Computed values

YSc2AlN4 [Cm] (+1.5% biaxial strain in the (100) plane) was studied in DFT (LDA), where its theoretical electronic band gap equals 0.32 eV.